Computed values

1. trigonal Li₂ZnSeS (P3m1): DFT-r2SCAN density 3.54 g/cm³, E_coh per atom 3.24 eV/atom
2. tetragonal SrAl₃Si (I4mm): DFT-r2SCAN average volume per atom 21.2 Å^3/atom
3. monoclinic La₅Bi₂O₁₂ (C2/m): r2SCAN, from the optical spectrum free-carrier plasma energy 1.28 eV
4. rhombohedral LaFe₃IrSb₁₂(112̄0) slab (R3̄), no spin: DFT-r2SCAN (remark: may be polar) surface energy per unit area 1.07 J/m^2
5. hexagonal Sr₂C₁₂HF (P6̄m2): DFT-r2SCAN average volume per atom 10.7 Å^3/atom
6. triclinic Hf₂ON₂ (P1): DFT-HSE06 net spin moment 0.00 μB/atom
7. orthorhombic Bi₂Sb(010) slab (Pmma): r2SCAN+rVV10 surface energy per unit area 0.34 J/m^2
8. cubic Mg₆GeO₈ (Fm3̄m): DFT-r2SCAN net spin moment 0.00 μB/atom